Computed values

Formula & Symmetry & Case & Method & Result \\
\hline
BaSrCu2O4 & Amm2 & at 300 K & r2SCAN meta-GGA & phonon thermal conductivity (κ_ph) 3.6 W/m·K; isotopically pure lattice thermal conductivity 3.6 W/m·K; lattice thermal conductivity κ_L for 100 nm grains 2.7 W/m·K; lattice contribution to the thermal diffusivity 1.6 mm²/s; heat capacity at constant volume (C_v) 2.30 MJ/(m³ K); C_v-weighted anharmonic phonon linewidth as % of frequency 3.3 \\
cesium lutetium sulfide (CsLuS2) & P63/mmc, #194 & - & r²SCAN+rVV10 and r²SCAN & mean LO phonon frequency ω_LO 33 meV \\
intermetallic NbPt2 & Immm, #71 & - & PBEsol + spin-orbit coupling & a-axis plasma energy 8.0 eV; plasma frequency along the b axis 5.5 eV; plasma frequency ω_p along c 3.3 eV \\
Sr2Ge & Fm-3m & at 600 K & r2SCAN meta-GGA & ω at 50% κ_ph accumulation (100 nm grains) 58 cm-1; ω at 90% κ_ph accumulation (100 nm grains) 103 cm-1 \\